DFT results

Formula	Symmetry	Method	Permittivity at 633 nm (ε1)	Permittivity at 633 nm (ε2)
rhombohedral Mg2Al17	R-3m	r²SCAN	-45	24
tetragonal Sc2Cu2Ag	P4/mbm	r²SCAN	-5.7	9.1
orthorhombic SrPd6Cu6	Immm	r²SCAN	-4.9	18
monoclinic Pd4Au2Bi3	C2/m	r²SCAN	-8.0	23
orthorhombic Pd8Zn2S	Immm	r²SCAN	-2.7	22
tetragonal YPd2GaSi	P4/nmm	r²SCAN	-6.3	10
orthorhombic BaYPd2In4	Amm2	r²SCAN	2.0	23
tetragonal V6FeCo	P4/mmm	r²SCAN	-7.4	41
orthorhombic Ca3Au4Ge4	Immm	r²SCAN	-0.27	9.0
rhombohedral silver indium selenide	R-3m	r²SCAN	14	2.2
tetragonal SrNiGe2Si	I4mm	r²SCAN	2.6	15
monoclinic La3Ir4Ga2	C2/m	r²SCAN	-0.80	20
orthorhombic Ru2Ge	Pnma	r²SCAN	-0.25	33
orthorhombic Y2IrAs	Amm2	r²SCAN	14	13
tetragonal Sc5Mg2Rh2Pd	P4/mbm	r²SCAN	-5.3	15
ScNi4Pt	F-43m	r²SCAN	-8.1	22
hexagonal Hf4BiSbP2	P-6m2	r²SCAN	3.1	15
CrRh5Zn2	I4/mmm	r²SCAN	-13	37
monoclinic Ca2Au3Ga	Cm	r²SCAN	-4.9	12
Sr2Ca6IrPt	Fm-3m	r²SCAN	-4.2	10
tetragonal Pd4Au4In	I4/mmm	r²SCAN	-6.9	13
TiCo2Ga5	I4/mmm	r²SCAN	9.5	28
tetragonal HfRu3Al2	P4/mmm	r²SCAN	7.3	11
orthorhombic Y4RuTe3	Cmmm	r2SCAN+rVV10	13	8.5